{"formula": "(100)-oriented β-NaFeO2-type zinc germanium dinitride surface", "case": "8.2 Å film", "xc": "MACE-MPA-0+D3(BJ) (machine-learned potential)", "surface formation energy [J m⁻²]": 1.9}
{"formula": "(100)-oriented Hf₂CSi surface", "sg": "Pmn2₁", "case": "9.6 Å film", "xc": "DFT-PBEsol", "surface formation energy [J m⁻²]": 2.2}
{"formula": "(101̄0)-oriented wurtzite indium monoantimonide surface", "case": "8.1 Å film", "xc": "SevenNet-l3i5 (machine-learned potential)", "surface formation energy [J m⁻²]": 0.3}
{"formula": "(010)-oriented BiSbSeTe₂ surface", "sg": "Cm", "case": "4.2 Å film", "xc": "DFT-PBE", "surface formation energy [J m⁻²]": 0.2}
{"formula": "MnGe", "sg": "P213", "case": "(001) surface, 4.7 Å film", "xc": "DFT-PBEsol", "surface formation energy [J m⁻²]": 1.5}
{"formula": "(100)-oriented AlB₂N₃ surface", "sg": "I4̄m2", "case": "6.8 Å film", "xc": "SevenNet-0 (machine-learned potential)", "surface formation energy [J m⁻²]": 1.6}
{"formula": "(100)-oriented ordered Zr₀.₅Ti₀.₅Si surface", "sg": "Pmn2₁", "case": "3.7 Å film", "xc": "DFT (LDA)", "remark": "doubtful: it includes the strain energy of another functional's geometry", "surface formation energy [J m⁻²]": 2.2}
{"formula": "(100)-oriented NaAlGe surface", "sg": "P4/nmm", "case": "8.3 Å film", "xc": "PET-OMAD-S (machine-learned potential)", "surface formation energy [J m⁻²]": 0.6}
{"formula": "(112̄0)-oriented WSiC₂ surface", "sg": "P3m1", "case": "9.3 Å film", "xc": "DFT-PBEsol", "surface formation energy [J m⁻²]": 2.3}
{"formula": "(001)-oriented monoclinic hafnium(IV) oxide surface", "sg": "P2₁/c", "case": "7.9 Å film", "xc": "DFT-r2SCAN", "surface formation energy [J m⁻²]": 1.6}
{"formula": "Au2Ag", "sg": "P-3m1", "case": "(0001) surface, 14.1 Å film", "xc": "SevenNet-0 (machine-learned potential)", "surface formation energy [J m⁻²]": 0.5}
{"formula": "(010)-oriented PdSeS surface", "sg": "Pca2₁", "case": "11.4 Å film", "xc": "revPBE", "remark": "doubtful: it includes the strain energy of another functional's geometry", "surface formation energy [J m⁻²]": 0.6}
{"formula": "(110)-oriented B2 caesium bromide surface", "case": "6.0 Å film", "xc": "SevenNet-0 (machine-learned potential)", "surface formation energy [J m⁻²]": 0.1}
{"formula": "rock-salt PbSe", "sg": "Fm-3m", "case": "(001) surface, 6.2 Å film", "xc": "DFT-PBE", "remark": "doubtful: it includes the strain energy of another functional's geometry", "surface formation energy [J m⁻²]": 0.1}
{"formula": "(110)-oriented zinc-blende ZnSe surface", "case": "12.0 Å film", "xc": "DFT-r2SCAN", "surface formation energy [J m⁻²]": 0.4, "observed": "surface energy 0.6 J/m² ((110) face, fracture energy, fracture experiments)"}
{"formula": "MgZnNF", "sg": "P-6m2", "case": "(11-20) surface, 3.5 Å film", "xc": "SevenNet-0 (machine-learned potential)", "surface formation energy [J m⁻²]": 0.5}
{"formula": "(001)-oriented B1 zinc monoxide surface", "case": "6.5 Å film", "xc": "DFT-PBE", "surface formation energy [J m⁻²]": 0.6}
{"formula": "RbSbF₆ (rubidium hexafluoroantimonate)", "sg": "R3̄", "case": "(112̄0) slab, 11.6 Å film", "xc": "SevenNet-l3i5+D3(BJ) (machine-learned potential)", "surface formation energy [J m⁻²]": 0.2}
{"formula": "NiCu5", "sg": "Cmmm", "case": "(010) surface, 15.9 Å film", "xc": "optB88-vdW", "remark": "doubtful: it includes the strain energy of another functional's geometry", "surface formation energy [J m⁻²]": 1.8}
{"formula": "In", "sg": "Im-3m", "case": "(001) surface, 9.5 Å film", "xc": "SevenNet-0 (machine-learned potential)", "surface formation energy [J m⁻²]": 0.3, "observed": "In (I4/mmm): mean surface energy 0.63 J/m² (generally measured just below the melting point)"}
{"formula": "Fe (elemental iron)", "sg": "Fm3̄m", "case": "(001) slab, 5.5 Å film", "xc": "WC", "remark": "doubtful: it includes the strain energy of another functional's geometry", "surface formation energy [J m⁻²]": 3.0, "observed": "Fe (α (bcc), Im-3m): mean surface energy 2.2 J/m²"}
{"formula": "(112̄0)-oriented Ga₃PAsSb surface", "sg": "P3m1", "case": "8.1 Å film", "xc": "PET-OMat-S (machine-learned potential)", "surface formation energy [J m⁻²]": 0.5}
{"formula": "NbAs2", "sg": "C2/m", "case": "(100) surface, 16.3 Å film", "xc": "DFT-PBEsol", "surface formation energy [J m⁻²]": 1.7}
{"formula": "PtAu", "sg": "P4/mmm", "case": "(110) surface, 12.1 Å film", "xc": "EAM (force field)", "surface formation energy [J m⁻²]": 1.5}
{"formula": "(001)-oriented Zr₂N surface", "sg": "P4₂/mnm", "case": "6.5 Å film", "xc": "DFT-r2SCAN", "remark": "doubtful: it includes the strain energy of another functional's geometry", "surface formation energy [J m⁻²]": 2.3}
{"formula": "(112̄0)-oriented ordered Mg₀.₅Zn₀.₅O surface", "sg": "P3m1", "case": "4.9 Å film", "xc": "DFT-PBE", "surface formation energy [J m⁻²]": 1.1}
{"formula": "(010)-oriented YSc₂AlN₄ surface", "sg": "C2/m", "case": "4.8 Å film", "xc": "DFT-PBEsol", "remark": "doubtful: it includes the strain energy of another functional's geometry", "surface formation energy [J m⁻²]": 2.7}
{"formula": "(101̄0)-oriented w-boron nitride surface", "case": "19.9 Å film", "xc": "DFT-PBEsol", "remark": "doubtful: it includes the strain energy of another functional's geometry", "surface formation energy [J m⁻²]": 2.3}
{"formula": "Ga3As2Sb", "sg": "Imm2", "case": "(010) surface, 12.3 Å film", "xc": "PET-OMAD-S (machine-learned potential)", "surface formation energy [J m⁻²]": 0.7}
{"formula": "(101̄0)-oriented ZrTa₂C₃ surface", "sg": "P3̄m1", "case": "5.5 Å film", "xc": "DFT-PBE", "remark": "doubtful: it includes the strain energy of another functional's geometry", "surface formation energy [J m⁻²]": 3.6}
{"formula": "(112̄0)-oriented ordered Sc₀.₅In₀.₅N surface", "sg": "R3̄m", "case": "9.8 Å film", "xc": "DFT-PBE", "remark": "doubtful: it includes the strain energy of another functional's geometry", "surface formation energy [J m⁻²]": 1.9}
{"formula": "(112̄0)-oriented 2H-copper scandium oxide surface", "case": "4.9 Å film", "xc": "rigid-ion Morse (force field)", "surface formation energy [J m⁻²]": 1.2}